Simulation summary

crystal & case & functional & remark & result \\
\hline
the reaction CH3Cl* → CH3* + Cl* on Si-terminated NiSi2(111) & - & harmonic transition-state theory on rev-vdW-DF2 & this method missed its lab check on barriers & lg(k$_{fwd}$/s⁻¹) at 200 °C 3.4; lg(k$_{fwd}$/s⁻¹) at 300 °C 4.8; lg(k$_{fwd}$/s⁻¹) at 400 °C 5.9; log10 k$_{b}$ (s⁻¹ per site, unit coverages) at 300 °C -12.6; log10 of the reactive sticking coefficient at 300 °C -7.5 \\
reaction Ir(CH2CHCHCH2)(Cp)* + O* → Ir(CH2CHCCH2)(Cp)* + OH* on Ir(211) & - & harmonic transition-state theory on r2SCAN+rVV10//rev-vdW-DF2 & the same calculation in rev-vdW-DF2 missed its lab check on barriers; the barrier may be far too high, as the path may not begin at the reactant's lowest pose & lg(k$_{f}$/s⁻¹) at 200 °C, site-normalised, unit coverages -12.7; lg(k$_{f}$/s⁻¹) at 300 °C, site-normalised, unit coverages -8.0; lg(k$_{f}$/s⁻¹) at 400 °C, site-normalised, unit coverages -4.8; log10 k$_{b}$ (s⁻¹ per site, unit coverages) at 300 °C -17.1 \\
the reaction RhCl(CO)* → RhCl* + CO* on Rh(111) precovered with 6.0 N per nm² & 1.01 nm² cell & harmonic transition-state theory on optB88-vdW//rev-vdW-DF2 & the same calculation in rev-vdW-DF2 missed its lab check on clean surfaces' barriers; the layer has a lower arrangement that the search missed; the barrier may be too high, as the path starts above the reactants' lowest state; the layer rearranges into a higher form than its reference, and a lower one may exist & lg(k$_{fwd}$/s⁻¹) at 200 °C 3.9; lg(k$_{fwd}$/s⁻¹) at 300 °C 5.3; lg(k$_{fwd}$/s⁻¹) at 400 °C 6.3; log10 k$_{b}$ (s⁻¹ per site, unit coverages) at 300 °C 4.8 \\
surface reaction Ti(C$_{6}$H$_{6}$)(NH$_{3}$)_ads → Ti(NH$_{3}$)_ads + C$_{6}$H$_{6}$_ads at the N/Ti-terminated (100) surface of TiN & - & harmonic transition-state theory on rev-vdW-DF2 & this method missed its lab check on barriers & lg(k$_{fwd}$/s⁻¹) at 200 °C -3.3; lg(k$_{fwd}$/s⁻¹) at 300 °C -0.1; lg(k$_{fwd}$/s⁻¹) at 400 °C 2.2; log10 k$_{b}$ (s⁻¹ per site, unit coverages) at 300 °C 11.9 \\
I* + H$_{2}$O* → OH* + HI* on Ru/Si-terminated CsCl-type RuSi(110) & - & harmonic transition-state theory on optB88-vdW//rev-vdW-DF2 & the same calculation in rev-vdW-DF2 missed its lab check on barriers & lg(k$_{f}$/s⁻¹) at 200 °C, site-normalised, unit coverages 3.0; lg(k$_{f}$/s⁻¹) at 300 °C, site-normalised, unit coverages 4.4; lg(k$_{f}$/s⁻¹) at 400 °C, site-normalised, unit coverages 5.5; log10 k$_{b}$ (s⁻¹ per site, unit coverages) at 300 °C 11.4 \\
surface reaction CoH(PF$_{3}$)$_{4}$_ads → CoH(PF$_{3}$)$_{3}$_ads + PF$_{3}$_ads at the Co/Si-terminated (100) surface of CoSi & - & harmonic transition-state theory on optB88-vdW//rev-vdW-DF2 & the same calculation in rev-vdW-DF2 missed its lab check on barriers; only an estimate, as no saddle converged & lg(k$_{fwd}$/s⁻¹) at 200 °C 6.1; lg(k$_{fwd}$/s⁻¹) at 300 °C 7.1; lg(k$_{fwd}$/s⁻¹) at 400 °C 7.7; log10 k$_{b}$ (s⁻¹ per site, unit coverages) at 300 °C -13.4; log10 of the reactive sticking coefficient at 300 °C -2.3 \\
reaction MoCp(CO)2(NO)* → MoCp(CO)(NO)* + CO* on Mo(110) precovered with 1.7 (Cp) per nm² & lateral cell area: 1.75 nm² & harmonic transition-state theory on optB88-vdW//rev-vdW-DF2 & the same calculation in rev-vdW-DF2 missed its lab check on clean surfaces' barriers; an adsorbed state may be short-lived; it may split as it lands; may be too fast, as any rise to the separated fragments isn't counted & lg(k$_{fwd}$/s⁻¹) at 200 °C 7.9; lg(k$_{fwd}$/s⁻¹) at 300 °C 8.8; lg(k$_{fwd}$/s⁻¹) at 400 °C 9.5 \\
the reaction cyclo[CH2CH2CH2CHCH]* → cyclo[CH2CH2CHCHCH]* + H* on Si-terminated tetragonal MoSi2(112) & - & harmonic transition-state theory on optB88-vdW//rev-vdW-DF2 & the same calculation in rev-vdW-DF2 missed its lab check on barriers & lg(k$_{fwd}$/s⁻¹) at 200 °C 5.9; lg(k$_{fwd}$/s⁻¹) at 300 °C 7.3; lg(k$_{fwd}$/s⁻¹) at 400 °C 8.3; log10 of the reactive sticking coefficient at 300 °C -0.1 \\
loss of one H atom from adsorbed WH$_{2}$ to the W(110) surface, leaving WH* and H* & - & harmonic transition-state theory on rev-vdW-DF2 & this method missed its lab check on barriers & lg(k$_{fwd}$/s⁻¹) at 200 °C 7.8; lg(k$_{fwd}$/s⁻¹) at 300 °C 8.7; lg(k$_{fwd}$/s⁻¹) at 400 °C 9.4; log10 k$_{b}$ (s⁻¹ per site, unit coverages) at 300 °C 10.4 \\
dissociation of adsorbed AlHF into adsorbed AlF and H on the Al/Rh-terminated RhAl(110) surface & - & harmonic transition-state theory on RPBE//rev-vdW-DF2 & a bond is so stretched that an adsorbate may be little more than its pieces & lg(k$_{fwd}$/s⁻¹) at 200 °C 13.0; lg(k$_{fwd}$/s⁻¹) at 300 °C 13.0; lg(k$_{fwd}$/s⁻¹) at 400 °C 13.0 \\
SiH$_{3}$N(CH$_{3}$)$_{2}$(a) → N(CH$_{3}$)$_{2}$(a) + SiH$_{3}$(a) at the Si-terminated Mo$_{5}$Si$_{3}$(110) surface & - & harmonic transition-state theory on r2SCAN+rVV10//rev-vdW-DF2 & the same calculation in rev-vdW-DF2 missed its lab check on barriers; further bonds break past the saddle & lg(k$_{fwd}$/s⁻¹) at 200 °C 5.3; lg(k$_{fwd}$/s⁻¹) at 300 °C 6.4; lg(k$_{fwd}$/s⁻¹) at 400 °C 7.2; log10 k$_{b}$ (s⁻¹ per site, unit coverages) at 300 °C 0.1; log10 of the reactive sticking coefficient at 300 °C 0.0 \\
reaction N2H4* → NH2NH* + H* on Ru(0001) precovered with 0.6 cymene per nm² & 1.59 nm² cell, cymene: p-cymene & harmonic transition-state theory on r2SCAN+rVV10//rev-vdW-DF2 & the same calculation in rev-vdW-DF2 missed its lab check on clean surfaces' barriers & lg(k$_{fwd}$/s⁻¹) at 200 °C 5.7; lg(k$_{fwd}$/s⁻¹) at 300 °C 7.0; lg(k$_{fwd}$/s⁻¹) at 400 °C 8.0; log10 k$_{b}$ (s⁻¹ per site, unit coverages) at 300 °C -1.1 \\